formula, symmetry, case, method, work of adhesion to Cu(111) (r2SCAN+rVV10) [J/m^2]
Mn5Si3-type Zr5Si3, P63/mcm, -, r²SCAN+rVV10, 3.36
Ti6AlSi, P-6m2, "partner: Cu(111), face: (0 0 1)", r²SCAN+rVV10, 3.84